Simulation summary

Within r2SCAN, GaAl2Sb2As (space group P3m1, #156) is found to have a lowest zone-center optical phonon frequency (negative if imaginary) of 50.94 cm-1.

Within PBE, TaWC2 (space group P-6m2, #187) is found to have a theoretical band gap of 0.00 eV.

Ag2Mn3VO8 (space group R-3m) was studied in PET-OMat-S (machine-learned potential) (remark: without LO-TO splitting), where its ω_max(Γ) equals 579 cm-1.

In2GaTe2Se (space group Immm, #71) was studied in PET-MAD-S 1.6 (machine-learned potential), where its lowest zone-center optical phonon frequency (negative if imaginary) equals -82.41 cm-1.

Within rev-vdW-DF2, ordered SnS0.375Se0.375Te0.25 (space group Pm, #6) (uniaxial strain ε = -1.5% along [100]) is found to have an E_strain of 0.479 meV atom⁻¹ and an axial stress under uniaxial loading (tensile positive) of -0.357 GPa.

Within AM05, Ba2SnMnO6 (space group P4/mmm) (remark: not the ground state) is found to have an electronic density of states at the Fermi level N(EF) of 0.188 states/eV per atom, a spin polarization around the Fermi energy of 99.97 % and a maximum local spin moment of 2.781 μB.

Al3PAs2 (space group P3m1, #156) was studied in PBE (remark: without LO-TO splitting), where its ω_max(Γ) equals 418 cm-1.

WMoSe2Te2 (space group P3m1) (+2.25% shear strain between [11-20] and [0001]) was studied in optB88-vdW, where its orientationally averaged effective hole mass (harmonic average) equals 1.103 m₀, its E_strain equals 0.486 meV atom⁻¹ and its shear stress equals 0.282 GPa.

cubic CaVO3 (space group Pm-3m, #221) (at 6 GPa) was studied in LDA, where its cell volume per atom equals 10.1 Å³ per atom.

ordered Sc0.125Al0.875N (space group Cm, #8) ([100], [001] shear strain component = +3%) was studied in PBEsol, where its CBM effective mass equals 0.31 m₀.

Within r2SCAN+rVV10, Ba3Mn2O8 (space group R-3m) (+1.5% uniaxial strain along [0001]) is found to have a maximum local spin moment of 1.676 μB.

MoSi2-type Cr2Al was studied in PBE, where its a-axis length equals 2.954 Å, its lattice parameter c equals 8.646 Å, its theoretical density equals 5.765 g/cm³, its nearest-neighbor distance averaged over all atoms equals 2.460 Å, its shortest Cr–X distance (X in the first shell) equals 2.376 Å and its maximum first-shell bond length around chromium equals 2.376 Å. In experiments on Cr2Al (I4/mmm), a = 3.004, c = 8.637 Å (tetragonal) and the density is 5.633 g/cm³ (X-ray).